Simulation summary

A neutral Mg vacancy (next to 4 Pd) in Sn₅Pd₂Mg₄ (#10) (33-atom cell, from the pure elements) was studied in MS1 (remark: doubtful: it includes the strain energy of another functional's geometry), where its formation energy equals 1.70 eV.
A neutral Hf interstitial in HfZrSSe3 (P2/m) (24-atom cell, from the pure elements) was studied in LDA (remark: doubtful: it includes the strain energy of another functional's geometry), where its formation energy equals -2.18 eV.
A neutral N vacancy in Ti₆CN₂O₃ (#2) (36-atom cell, from the pure elements) was studied in HSE06 (remark: doubtful: it includes the strain energy of another functional's geometry), where its formation energy equals 3.92 eV.
A neutral Te vacancy in Hg₂Cd₄Se₅Te (#156) (48-atom cell, from the pure elements) was studied in r2SCAN, where its formation energy equals 2.45 eV.
A neutral Ni vacancy in Ni4AuGa3 (P4/mmm) (32-atom cell, from the pure elements) was studied in r2SCAN+rVV10, where its formation energy equals 0.43 eV.
A neutral Ag-on-Bi antisite defect in Sr₂Ag₂PBi (#156) (24-atom cell, from the pure elements) was studied in r2SCAN+SOC (remark: doubtful: it includes the strain energy of another functional's geometry), where its formation energy equals 1.71 eV.
A neutral Sn vacancy in Sn₃Ag₄Se₈ (#166) (30-atom cell, from the pure elements) was studied in PBEsol, where its formation energy equals 1.98 eV.
Within r2SCAN, a neutral C vacancy in Ta2PdC (R-3m) (28-atom cell, from the pure elements) is found to have a formation energy of 2.44 eV.
A neutral vacancy in hexagonal close-packed barium (36-atom cell, from the pure elements) was studied in PET-OMAD-S (machine-learned potential), where its formation energy equals 0.86 eV.
Within OFR2, a neutral Hf-on-Al antisite defect (13-fold site) in Al₅Rh₂Hf (#139) (40-atom cell, from the pure elements) (remark: doubtful: it includes the strain energy of another functional's geometry) is found to have a formation energy of 0.54 eV.
A neutral Cd-on-Te antisite defect (site 4 of 4) in Zn₄CdSeTe₄ (#8) (30-atom cell, from the pure elements) was studied in LDA (remark: doubtful: it includes the strain energy of another functional's geometry), where its formation energy equals 3.20 eV.
A neutral As vacancy in Ba₂HgAsBi (#9) (30-atom cell, from the pure elements) was studied in r2SCAN (remark: doubtful), where its formation energy equals 1.48 eV.
Within HSE06, a neutral F vacancy in HCuOF (P21/c) (32-atom cell, from the pure elements) is found to have a formation energy of 3.84 eV.
A neutral O vacancy (site 3 of 3) in Ta₂O₅ (tantalum pentoxide) (#55) (28-atom cell, O-rich) was studied in PBEsol, where its formation energy equals 6.38 eV.
A neutral Cl interstitial in RhCs₂F₄Cl₂ (#139) (36-atom cell, from the pure elements) was studied in PET-OMat-S+D3(BJ) (machine-learned potential), where its formation energy equals 0.46 eV.
A neutral Nb-on-Ru antisite in NbRu2Fe (Fm-3m) (32-atom cell, from the pure elements) was studied in SevenNet-l3i5 (machine-learned potential), where its formation energy equals 0.16 eV.
A neutral Ca vacancy in GaRh₂CaGe (#107) (25-atom cell, from the pure elements) was studied in r2SCAN, where its formation energy equals 3.60 eV.
A neutral Sn vacancy in AgCu2SnSe4 (I-42m) (32-atom cell, from the pure elements) was studied in BEEF-vdW (remark: doubtful: it includes the strain energy of another functional's geometry), where its formation energy equals 2.64 eV.
A neutral Se vacancy (site 6 of 6) in Cd4SSe3 (Pm) (32-atom cell, from the pure elements) was studied in HSE06, where its formation energy equals 3.14 eV.
A neutral Sc-on-Se antisite (site 1 of 3) in Sc5TeSe5 (P-1) (33-atom cell, from the pure elements) was studied in SevenNet-0 (machine-learned potential), where its formation energy equals 2.63 eV.
A neutral Pd interstitial in PdAu6 (P4/mmm) (28-atom cell, Au-rich) was studied in r2SCAN, where its formation energy equals -0.60 eV.
Within r2SCAN, a neutral Cu vacancy (next to 3 Al and 9 Cu) in Ag3Cu2Al3 (P3m1) (32-atom cell, from the pure elements) is found to have a formation energy of 0.83 eV.
A neutral Cr-on-Sc antisite defect in CrZnScO₄ (#74) (28-atom cell, from the pure elements) was studied in PBEsol, where its formation energy equals 3.84 eV.
A neutral Sr vacancy in Cu₂NiSr (#160) (32-atom cell, from the pure elements) was studied in PBEsol, where its formation energy equals 2.87 eV.
Within r2SCAN+rVV10, a neutral Y vacancy (site 2 of 2) in AlScYN₃ (#156) (48-atom cell, from the pure elements) (remark: doubtful: it includes the strain energy of another functional's geometry) is found to have a formation energy of 8.69 eV.
A neutral W-on-Mo antisite defect (next to 6 Mo and 2 W) in Mo₈W (#139) (27-atom cell, W-rich) was studied in LDA (remark: doubtful: it includes the strain energy of another functional's geometry), where its formation energy equals 0.00 eV.
Within r2SCAN+D3(BJ)-ATM, a neutral Al interstitial in HfPdSi (Pnma) (24-atom cell, from the pure elements) is found to have a formation energy of 5.23 eV.
A neutral W-on-Nb antisite defect in WNb₂TaSe₈ (#44) (24-atom cell, from the pure elements) was studied in GAM (remark: doubtful: it includes the strain energy of another functional's geometry), where its formation energy equals 0.94 eV.
Within PBEsol, a neutral Ti vacancy (site 2 of 2) in NbTa₃Ti₄C₈ (#2) (32-atom cell, from the pure elements) is found to have a formation energy of 7.05 eV.
Within r2SCAN, a neutral S-on-Te antisite defect (site 1 of 2) in Zn₃STe₂ (#186) (36-atom cell, from the pure elements) is found to have a formation energy of -0.80 eV.
Within LDA, a neutral Te vacancy (next to 2 Sn, 1 Te and 1 Ti) in Sn₃TiS₄Te₄ (#12) (36-atom cell, from the pure elements) (remark: doubtful: it includes the strain energy of another functional's geometry) is found to have a formation energy of 0.62 eV.
Within r2SCAN, a neutral N interstitial in Ca2Mg3Zn (P63/mmc) (36-atom cell, from the pure elements) is found to have a formation energy of -1.12 eV.